Calculated properties

Within r²SCAN, Ge₂SnTeS₃ (Cm, monoclinic) (remark: doubtful: it relaxed to a cell whose proportions differ from the given one's by over 8%) is found to have a θD from elastic constants of 182.7 K.
Within GGA-PBEsol, WMgSe₄ (P2/c, monoclinic) is found to have a θD from elastic constants of 200.0 K.
Within PET-OMat-S (machine-learned potential), NbVSe5 (C2) is found to have a θD from elastic constants of 252.6 K.
Within GGA-PBEsol, Zn₂Ca₂Sb₂O (P6₃/mmc, hexagonal) is found to have a θD from elastic constants of 287.0 K.
Within GGA-PBEsol, NaO₃At (R3c, rhombohedral) is found to have a θD from elastic constants of 299.1 K.
Within GGA-PBEsol, RhBaSi₂ (R3̄m, rhombohedral) is found to have a θD from elastic constants of 306.9 K.
Within HSE06, MgZn4Se5 (I-4m2) is found to have a θD from elastic constants of 270.3 K.
Within HSE06, ZnLa₂Ca (P4/mmm, tetragonal) is found to have a θD from elastic constants of 209.3 K.